Ru(0001) with a quarter monolayer of atomic oxygen adsorbed at hcp hollows in a (2×2) arrangement, surface Ru atom (bonded to H and 9 Ru; 1.2 Å below the adsorbate-free surface's top heavy atom; one of 2 alike) beside intact adsorbed SiMe3(NEt2), surface coverage 0.99 nm⁻² by RPBE ΔSCF on r2SCAN+rVV10 geometries (remark: its lab check passed, but had no case like this) -> binding energy Eb of the ruthenium 3d5/2 level with respect to the Fermi energy after calibration to one experimental line 279.57 eV, ΔEB(Ru 3d5/2) relative to the substrate line -0.43 eV
bare RuAl(110), surface Ru atom (bonded to 6 Al and 4 Ru, and to Cl and Mo of the adsorbate; 0.1 Å above the adsorbate-free surface's top heavy atom) beside reacted MoCl5 (split into Cl4Mo (on Al and Ru) and Cl (on Al and Ru)), coverage 1.00 per nm² by RPBE ΔSCF on r2SCAN+rVV10 geometries (remark: its lab check passed, but had no case like this; its calibration, in a metal, may not carry over; other products may be lower) -> binding energy Eb of the ruthenium 3d5/2 level with respect to the Fermi energy after calibration to one experimental line 278.80 eV